When holes in 6H-ZnS in P63mc is calculated with r2SCAN + spin-orbit coupling, the 600 K Seebeck coefficient when doped to 1e+18 carriers per cubic centimeter is 664 μV K⁻¹, the 600 K Seebeck coefficient when doped to 1e+19 carriers per cubic centimeter is 466 μV K⁻¹ and the 600 K Seebeck coefficient when doped to 1e+20 carriers per cubic centimeter is 274 μV K⁻¹.